First-principles data

Crystal; Space group; Functional; E_form [eV atom⁻¹]
rhombohedral In4CdP4Se; R3m, rhombohedral; r2SCAN; -0.44
cubic TiHf3C4; Pm-3m, cubic; HSE06; -0.99
MgZr2Ir3; P4/mmm; r2SCAN; -0.82
orthorhombic WZrHf2N4; Pmm2, orthorhombic; TM; -1.40
tetragonal SnCdAu2Te4; I-42m, tetragonal; LDA; -0.10
Ir2Cu; I4/mmm; PET-OMAD-S (machine-learned potential); 0.07
orthorhombic Na6TePo2; Immm, orthorhombic; r2SCAN; -1.02
In2Ga2N3As; Pm; PBEsol; -0.04